DFT results

alpha-quartz SiO2 in #154, nearest-neighbor B_Si–C_O pair, charge +1, atom: C with 1 O at 1.28 Å, 1 B at 1.59 Å and 1 Si at 1.98 Å, part of the defect
functional: DFT (r2SCAN)
ground-state Bader charge of C: -0.18 e

half-monolayer (2×1) phase of O in triply coordinated sites on Mo(110), C atom (bonded to 2 C and S) of intact adsorbed PhSH, adsorbed at a surface density of 0.89 × 10¹⁴ per cm²
functional: r2SCAN on r2SCAN+rVV10 geometries
Bader charge on C in the ground state: -0.26 e
net Bader charge of the core-ionized carbon atom, core-hole charge included: -1.25 e
extra electrons in the adsorbate's Bader volumes with the core hole relative to the ground state (overestimate of charge transfer): 0.66

clean Ru(0001), C atom (in C4H9S; bonded to 2 H and 2 C; one of 2 alike) of reacted BuSH (split into C4H9S (on Ru) and H (on Ru)), adsorbed at a surface density of 0.99 × 10¹⁴ per cm²
functional: r2SCAN on r2SCAN+rVV10 geometries
remark: other products may be lower
Bader charge on C in the ground state: 0.03 e
net Bader charge of the core-ionized carbon atom, core-hole charge included: -1.08 e
extra electrons in the adsorbate's Bader volumes with the core hole relative to the ground state (overestimate of charge transfer): 0.44
range (max − min) of C 1s shifts over like atoms in the initial-state approximation: 0.17 eV

bare (100)-oriented silicon surface with asymmetric dimers in a primitive (2×2) pattern, C atom (bonded to 3 H and O) of intact adsorbed MeOH, adsorbed at a surface density of 0.85 × 10¹⁴ per cm²
functional: r2SCAN on r2SCAN+rVV10 geometries
remark: less sure, as electrons probably drifted into a level that the hole pulls down
net Bader charge of the core-ionized carbon atom, core-hole charge included: -0.68 e
extra electrons in the adsorbate's Bader volumes with the core hole relative to the ground state (overestimate of charge transfer): 0.30

monoclinic HfO2 in #14, nearest-neighbor C_O–Zr_Hf pair, charge -2, on the O site with 4 Hf at 2.14 to 2.25 Å, atom: C with 1 Zr at 2.10 Å, 3 Hf at 2.10 to 2.16 Å and 3 O at 2.64 to 2.73 Å, part of the defect
functional: DFT (r2SCAN)
ground-state Bader charge of C: -1.82 e